Ta4BTe (Cmcm) by GGA-PBE => net magnetic moment 0.00 μB per atom
NaMn2CuP2 (P4/nmm) by r²SCAN => volume 16.6 Å³ per atom